First-principles data

Crystal	Symmetry	Case	Theory	Workfunction [eV]
tantalum niobium carbide Ta5NbC6	C2/m	(10-1) slab, terminated by Ta5NbC6 over Ta5NbC6	r2SCAN	3.57
perovskite CaMoO3 (001) surface	-	terminated by 2 O over O	r2SCAN	3.33
La-Zn-Ga compound La2ZnGa10	I4/mmm	(001) slab, terminated by a half layer of La over Ga	r2SCAN	3.25
Mn-Pt compound Mn3Pt	I4/mmm	(101) slab, terminated by Mn over Pt	r2SCAN	3.68
Mn3Co4Al	I4/mmm	(101) surface, ending in Mn over Co, Mn, Co and Mn	r2SCAN	3.90
cubic Laves phase YIr2 (111) surface	-	terminated by Ir over Y	r2SCAN	3.42
NdYbS3	Cmcm	(001) surface, ending in S over Yb	r2SCAN	5.84
Li-Dy-Sn compound LiDySn	P63mc	(0001) slab, terminated by a half layer of Dy over 3 Li	r2SCAN	2.18
Hg2CdSe2S (001) surface	Cmc21	terminated by a half layer of Cd over Se2S	r2SCAN+rVV10	5.79
SrPdSi3	I4mm	(001) surface, ending in Sr over Si	r2SCAN	2.18
Ru-Nb-In compound Ru2NbIn	Fm-3m	(100) slab, terminated by a half layer of Ru over NbIn	r2SCAN	3.63
Sc-Mg-In compound Sc3MgIn4	I4/mmm	(001) slab, terminated by ScMg over 2 In	r2SCAN	3.72
Zr-V-Ru compound Zr2V3Ru	P63/mmc	(0001) slab, terminated by Zr over Ru	r2SCAN	3.23
barium aluminum silicide Ba3Al2Si2	Immm	(001) slab, terminated by Ba over Si	r2SCAN	1.65
scandium titanium nitride Sc4TiN5	I4/mmm	(001) slab, terminated by ScN over TiN	r2SCAN	2.12
C14 YMg2	P63/mmc	(10-11) surface, ending in half a plane of Mg over 2 Mg	r2SCAN	3.47